DFT results

Compound	Space group	System	Theory	Result	observed
monoclinic Mg2NiSn2	C2/m	-	r2SCAN	reflectivity (450 nm) 56 %; reflectivity (550 nm) 55 %; reflectivity (633 nm) 53 %; reflectivity (650 nm) 53 %	-
triclinic In2Bi3	P1	-	r2SCAN+rVV10	average In Bader charge 0.27 e; average Bi Bader charge -0.18 e	-
scheelite GdVO4	-	-	r2SCAN	energy above the convex hull 22 meV/atom; atomisation energy per atom 6.57 eV/atom; density 6.18 g/cm3	GdVO4 (I41/amd): density = 5.47 g/cm³ (single crystal)
Sr2AgAuO4	C2/m	-	r2SCAN	C46 8.6 GPa	-
half-Heusler ZrCoSb	F-43m	-	r2SCAN+SOC	valence-band spin splitting Δ_v 0.00 meV; α (VB spin splitting) 0.08 eV Å; conduction band spin-splitting energy 4 meV; spin-splitting strength α in the conduction band 0.11 eV Å	-
SrPtSn2Si	I4mm	-	r2SCAN	formation energy from the elements -0.64 eV/atom	-
orthorhombic TiAuGaAl	Pmmm	-	r2SCAN	DOS at E_F 0.48 per eV per atom	-
tetragonal Nb3Mn2Ru	P4/mmm	99Ru nuclear gamma resonance (NGR) spectrum	r2SCAN	chemical isomer shift of Ru relative to ruthenium metal 0.06 mm/s; eQV_zz(Ru) 0.07 mm/s; electric field gradient V_zz at Ru 0.84 ×10²¹ V/m²; quadrupole asymmetry parameter for ruthenium 0.00	-